Computed values

Compound & Symmetry & Theory & Calculated energy band gap [eV] \\
\hline
La4Nb4W5O27 & Cmmm & DFT (r2SCAN) & 0.00 \\
Sr2MgH2O2 & I4/mmm & hybrid DFT (HSE06) & 4.32 \\